First-principles data

When lithium strontium manganese nitride (Li$_{3}$SrMnN$_{3}$) (R-3) is calculated with r2SCAN, the average on-site force constant of Li is 77 N/m, the average on-site force constant of Sr is 110 N/m, the average on-site force constant of Mn is 477 N/m and the average on-site force constant of N is 205 N/m. We ran r2SCAN+rVV10 on thallium mercury chloride (TlHgCl$_{3}$) (Pnma) and found that its average on-site force constant of Tl is 24 N/m, its average on-site force constant of Hg is 97 N/m and its average on-site force constant of Cl is 52 N/m.